First-principles data

Within r2SCAN+U, double perovskite FeCoLa₂O₆(112̄0) surface in R3̄ (terminated by 2 O over O) is found to have a moment within spheres of topmost atoms (Fe) of 3.75 μB.
Within HSE06, vacancy-mediated Ga diffusion on the In sublattice in bixbyite indium(III) oxide (q = -3) (remark: this method missed its lab check) is found to have a migration barrier (in all three dimensions) of 1.91 eV.
Within r2SCAN with HSE06 band edges, Zr substituting for Y in orthorhombic yttrium molybdate in Pba2 (site 4c at 0.19 0.5 0.47, in the growth that favours it most) (remark: further charges may be stable) is found to have a formation energy with Fermi level in mid gap of -0.14 eV.
The Lu–Ca complex (Lu_Hf–Ca_Hf) in monoclinic hafnia in P2₁/c was studied in HSE06 (remark: the host may rearrange around Ca_Hf–Lu_Hf(-1)), where its transition level above valence band (-1/-3) equals 1.62 eV and its transition level below conduction band (-1/-3) equals 4.06 eV.
A Ti vacancy in orthorhombic Ti₂CaO₅ in Pbam (site 4e at 0 0 0.24) was studied in r2SCAN with HSE06 band edges (remark: further charges may be stable), where its transition level above valence band (0/-2) equals 1.73 eV, its transition level below conduction band (0/-2) equals 2.56 eV, its transition level above valence band (-2/-4) equals 1.95 eV and its transition level below conduction band (-2/-4) equals 2.34 eV.
orthorhombic copper metasilicate(001) surface in Pmma (terminated by O (out of SiO) over Si (out of SiO) and 2 O) was studied in r2SCAN+rVV10, where its cleavage energy equals 39.2 meV/Å², its filled surface states above valence top equals 0.15 eV and its tensile surface stress averaged over directions equals 0.1 N/m.
Within r²SCAN, orthorhombic SnZn₅Sc₆(001) surface in Cmmm (terminated by Zn₂Sn over 3 Sc) is found to have a work function of 4.28 eV.
Within PBE0, Ge substituting for Al in wurtzite aluminum nitride is found to have a metastable transition level above valence band (+1/0) of 5.63 eV and a metastable transition level above valence band (0/-1) of 4.67 eV.
Within HSE06, tetragonal Bi₂Pt₄Ti₃Sb₂(101) surface in I4̄2m (terminated by Bi over Pt, from the bulk band edges) is found to have an ionization potential of 4.56 eV.
Within r2SCAN+rVV10 with HSE06 band edges, Hf on Sm's site in Na3SmBr6 in R-3 (in the growth that favours it most) is found to have a formation energy with Fermi level in mid gap of -0.38 eV.
Within r2SCAN with HSE06 band edges, the H interstitial in CuAu-ordered In₀.₅Ga₀.₅P (in the growth that favours it most) is found to have a formation energy with Fermi level at valence band top (charge +1) of 1.03 eV and a formation energy with Fermi level at valence band top (charge -1) of 3.39 eV.
trigonal Cd₂GeCl₆ in P3̄1m was studied in r2SCAN+rVV10, where its computed layer band gap equals 3.99 eV and its computed layer least direct gap equals 4.03 eV.
An As vacancy in monoclinic Mg₂Si₂As₃P in C2 (site 2a at 0 0.7 0) was studied in r2SCAN with HSE06 band edges, where its zero phonon line (hole capture at charge -1) equals 0.99 eV, its relaxation energy (hole capture at charge -1) equals 0.28 eV, its mean phonon energy (hole capture at charge -1) equals 25 meV, its lower bound on the Huang Rhys factor (hole capture at charge -1) equals 11.3, its classical barrier to nonradiative capture (hole capture at charge -1) equals 0.44 eV and its emission peak if radiative (hole capture at charge -1) equals 0.71 eV.
Within r2SCAN+rVV10 with HSE06 band edges, a Br vacancy in monoclinic rubidium tetrabromoaurate in P2₁/c (site 4e at 0.46 0.7 0.33) is found to have a transition level above valence band (+1/0) of 0.87 eV, a transition level below conduction band (+1/0) of 1.56 eV, a transition level above valence band (0/-1) of 2.02 eV and a transition level below conduction band (0/-1) of 0.42 eV.
Within r2SCAN with HSE06 band edges, Cl substituting for O in triclinic lithium ditungstate in P1̄ (site 2i at 0.08 0.71 0.87) is found to have an emission width at 300 K (hole capture at charge 0) of 0.64 eV.
Within HSE06, a W vacancy in rhombohedral WIn₆O₁₂ in R3̄ is found to have a transition level above valence band (-2/-3) of 2.91 eV, a transition level below conduction band (-2/-3) of 0.84 eV, a transition level above valence band (-3/-6) of 2.95 eV and a transition level below conduction band (-3/-6) of 0.81 eV.
Within HSE06, hexagonal AlMgLa₃S₇(101̄0) surface in P6₃ (terminated by S over S and La, from the bulk band edges) is found to have an electron affinity of 3.12 eV.
N substituting for Se in monoclinic Sr₆SeS₅ in C2/m was studied in r2SCAN+rVV10 with HSE06 band edges, where its zero phonon line (hole capture at charge -1) equals 1.70 eV, its relaxation energy (hole capture at charge -1) equals 0.76 eV, its mean phonon energy (hole capture at charge -1) equals 22 meV, its lower bound on the Huang Rhys factor (hole capture at charge -1) equals 35.2, its classical barrier to nonradiative capture (hole capture at charge -1) equals 0.29 eV and its emission peak if radiative (hole capture at charge -1) equals 0.94 eV.
Vacancy-mediated Sb diffusion on the Si sublattice in 4H-silicon carbide (q = -2, unpaired electrons: 1) was studied in HSE06 (remark: this method missed its lab check), where its migration barrier (at least along [1 2 0]) equals 2.88 eV.
Within r²SCAN, trigonal Ga₃Pt₂(011̄1) surface in P3̄m1 (terminated by Ga over Pt) is found to have an outer atoms move out from slab middle (Ga) of -0.37 Å.
Within r²SCAN, S substituting for O in monoclinic gallium(III) oxide is found to have a metastable transition level above valence band (+3/+2) of -0.20 eV, a metastable transition level above valence band (+2/+1) of 0.90 eV and a metastable transition level above valence band (+1/0) of 0.38 eV.
Within r2SCAN+U, a random alloy of YV0.5Mn0.5O3 in Pnma is found to have a mixing energy of 4.5 meV/atom, an interaction parameter of 0.090 eV per shared site, a net spin moment of 0.60 μB/atom, a density of 5.56 g/cm³ and a volume above Vegard's law of 0.1 %.
tetragonal Ir₂CaSi₂(101) surface in I4/mmm (terminated by half a layer of Ca over Ir) was studied in r²SCAN, where its tensile surface stress averaged over directions equals 0.9 N/m.
Within r²SCAN, half-Heusler BiCoZr(111) surface (terminated by Bi over Co) is found to have a work function of 4.49 eV.
tetragonal SnRuMn₂(001) surface in I4̄m2 (terminated by MnRu over MnSn and, on the other side, terminated by MnSn over MnRu) was studied in r²SCAN, where its mean surface energy equals 1.66 J/m² and its mean tensile surface stress averaged over directions equals 1.7 N/m.
N substituting for O in tetragonal tungsten oxide tetrafluoride in I4 was studied in DD-RSH-CAM (remark: further charges may be stable), where its transition level above valence band (+3/+2) equals 3.44 eV, its transition level below conduction band (+3/+2) equals 5.60 eV, its transition level above valence band (+2/+1) equals 3.98 eV, its transition level below conduction band (+2/+1) equals 5.06 eV, its transition level above valence band (+1/0) equals 4.07 eV and its transition level below conduction band (+1/0) equals 4.97 eV.
Within r²SCAN, Znᵢ migration in monoclinic zirconium dioxide (q = 0) (remark: this method missed its lab check) is found to have a migration barrier (at least along [0 1 0]) of 2.67 eV.
Within r2SCAN+U, monoclinic Al₄CoB₂O₁₀ in P2₁/c is found to have a nearest neighbours (B–O) of 1.44 Å, a nearest neighbours (Al–O) of 1.81 Å and a nearest neighbours (Co–O) of 2.01 Å.
The (100) surface of Ca2NiRhSn4 in Amm2 (ending in half a plane of Sn over CaNi) was studied in r²SCAN, where its work function equals 3.84 eV.
monoclinic MoV₃S₈(100) surface in Cm (terminated by 2 S over VMo) was studied in r2SCAN+rVV10, where its work function equals 6.18 eV.
Within r2SCAN+rVV10 with HSE06 band edges, Zr substituting for Y in monoclinic ScYSe₃ in C2/m (in the growth that favours it most) is found to have a formation energy with Fermi level in mid gap of -0.36 eV.
F on S's site in vysotskite (PdS) in P42/m (in the growth that favours it most) was studied in r2SCAN with HSE06 band edges, where its formation energy with Fermi level in mid gap equals -0.31 eV.